Simulation summary

Calculations on trigonal Pt₃SSe₂Te₃ [P3m1] (ε = +3% along [1-100], all other strain components zero) with DFT-LDA yield a density of states within about 0.2 eV of the Fermi energy of 0.352 states/eV per atom.
With DFT-LDA, we obtain for trigonal InCaNaF₆ [P3] an electron effective mass of 0.55 m₀.
Calculations on monoclinic Al₃ScGeO₈ [Cm] with DFT-LDA (remark: doubtful) yield a direction-averaged hole mass m_h (harmonic mean) of 5.819 m₀.
Calculations on WTiSe3Te [P3m1] (-4.5% biaxial strain in the (0001) plane, other dimensions held) with r²SCAN+D3(BJ) (remark: without LO-TO splitting) yield a highest-frequency Γ mode without LO–TO splitting of 371 cm^-1.
With hybrid DFT (HSE06), we obtain for rhombohedral Cd₂Mg₃Se₅ [R-3m] a formation enthalpy of -1.1 eV atom⁻¹.
With DFT (r2SCAN), we obtain for orthorhombic HgMg₂STe₂ [Imm2] a cell length a of 4.448 Å, a lattice parameter b of 4.465 Å, a lattice parameter c of 18.46 Å, a mass per unit volume of 4.860 g/cc and an average distance from each atom to its closest neighbor of 2.658 Å.
With SevenNet-0 (machine-learned potential), we obtain for triclinic In₄Pt₅Pd₃ [P-1] a K_0 of 156 GPa.
With MS-B86bl, we obtain for Ga2SbSe [P4/mmm] a mean atomic volume of 22 Å³ per atom.
Calculations on WMoRu4Ir2 [Amm2] with DFT-LDA (remark: doubtful: it includes the strain energy of another functional's geometry) yield a formation enthalpy of -0.2 eV atom⁻¹.
With DFT (PBEsol), we obtain for trigonal LiRbGeF₆ [P312] (+1.2% [0001]/[1-100] shear strain) a lowest q = 0 optical phonon frequency ν_opt (minus sign if imaginary) of 62.47 cm^-1, an average ε_∞ of 1.938 and a n_∞ (orientational average) of 1.392.
Calculations on TiCoCuSn [F-43m] with PET-OMat-S (machine-learned potential) yield a K_0 of 147 GPa.
Calculations on trigonal Ta₂Hf₂CN₃ [P3m1] (in the Hf₂Zr₂CN₃ lattice) with DFT (PBEsol) yield a phonon resistivity ρ_ph perpendicular to c at room temperature of 182.2 uOhm cm, an e-ph resistivity at room temperature (I ∥ c) of 25.32 uOhm cm, a λ_ep of 0.844 and a 300 K electron mean free path of 2.494 nm.
Calculations on monoclinic HfZnMgO₄ [Cm] with DD-RSH-CAM yield a calculated E_gap of 6.7 eV.
With DFT (PBEsol), we obtain for orthorhombic Zn₄S₂SeTe [Amm2] a polycrystalline shear wave velocity of 2.424 km/s and a Θ_D (elastic) of 287.6 K.
Calculations on fergusonite NbLaO₄ ((010) plane strained biaxially by -2%) with r²SCAN+D3(BJ)-ATM yield an average ε_∞ of 4.454 and a n_∞ (orientational average) of 2.111. As measured, unstrained NbLaO4 (C2/c) has a refractive index of 2.087 (at 589 nm, least principal value).
Calculations on hexagonal ZnAgMg [P-6m2] with LDA (VWN) yield a density of states within about 0.2 eV of the Fermi energy of 0.276 states/eV per atom and a mean carrier speed at the Fermi energy of 10.64 10⁵ m/s.
Calculations on tetragonal Cs₂RbTeF [P4/mmm] with DD-r²SCANH yield a calculated E_gap of 3.6 eV.
With DFT (r2SCAN), we obtain for rhombohedral SnAl₂CaO₆ [R3] (remark: doubtful) a direction-averaged hole mass m_h (harmonic mean) of 2.610 m₀.
Calculations on tetragonal IrRuLaB₂ [I-4m2] with DFT (PBEsol) yield an elastic modulus C33 of 177.0 GPa, an elastic modulus C44 of 43.41 GPa, a Drude plasma energy ħω_p averaged over directions of 3.018 eV, an unscreened plasma energy in the basal plane of 3.083 eV, a c-axis Drude plasma frequency of 2.884 eV and a ρ_0λ averaged over transport directions of 28.89 10⁻¹⁶ Ω m².
Calculations on monoclinic Mg₃LiSc₈ [Cm] with SevenNet-l3i5 (machine-learned potential) yield a formation enthalpy of 0.0 eV atom⁻¹.
Calculations on W2TaNbC4 [Pmmm] with DFT (PBEsol) yield a lowest q = 0 optical phonon frequency ν_opt (minus sign if imaginary) of 63.91 cm^-1.
Calculations on monoclinic Al₂In₃As₃P₂ [Cm] with PET-OMAD-S (machine-learned potential) yield a formation enthalpy of -0.3 eV atom⁻¹.
Calculations on rhombohedral ZrOHI [R-3m] (in the ThOHI lattice) with rVV10 (remark: without LO-TO splitting) yield a highest-frequency Γ mode without LO–TO splitting of 796 cm^-1.
With DFT (r2SCAN), we obtain for Sc3AlN4 [I4/mmm] (at 10 GPa) a calculated E_gap of 0.7 eV.
Calculations on rhombohedral Ga₃In₄P₃As₄ [R3m] (+3% [0001] uniaxial strain) with PBE0 yield a calculated minimum direct band gap of 1.077 eV, a strain energy E_s of 8.553 meV/atom and a σ (uniaxial, tension positive) of 3.676 GPa.
Calculations on cubic GaCoMn₂ [F-43m] with SevenNet-l3i5 (machine-learned potential) yield a lowest q = 0 optical phonon frequency ν_opt (minus sign if imaginary) of 18.59 cm^-1.
With DFT (PBEsol), we obtain for cubic InNi₂ [Fd-3m] a density of states within about 0.2 eV of the Fermi energy of 1.296 states/eV per atom, a Voigt–Reuss–Hill shear modulus of 36.06 GPa, an isotropic Young's modulus in the Voigt–Reuss–Hill (VRH) scheme of 100.5 GPa, an elastic modulus C11 of 200.9 GPa, an elastic modulus C12 of 137.6 GPa and an elastic modulus C44 of 39.32 GPa.
With DFT-LDA, we obtain for orthorhombic AuCs₄Br₃ [Cmmm] a formation enthalpy of -1.5 eV atom⁻¹.
Calculations on orthorhombic NiPtIrHf [Pmmm] with DFT (PBEsol) yield a mean atomic volume of 15 Å³ per atom.
Calculations on orthorhombic Hf₄CN₃ [Cmmm] (in the Ti₄CN₃ lattice) with AM05 yield a calculated E_gap of 0.0 eV.
With DFT (r2SCAN), we obtain for Cd3Hg2Se2Te3 [R3m] a formation enthalpy of -0.5 eV atom⁻¹.
With DFT (r2SCAN), we obtain for cubic GaY₃N [Pm-3m] (-0.8% [001] uniaxial strain) a room-temperature resistivity of 27 uOhm cm.